First-principles data

compound & symmetry & functional & result \\
\hline
Hf3GeO8 & I-42m & DFT (r2SCAN) & work of adhesion at the interface with Ag(001) calculated with the r2SCAN functional 0.30 J m⁻² \\
anti-PbCl2-type Cs₂S (100)/hexagonal ZnO (112̄0) heterointerface & - & r2SCAN+rVV10 with HSE06 band edges & hole barrier from Cs₂S into ZnO 1.77 eV; electron barrier from ZnO into Cs₂S 2.47 eV \\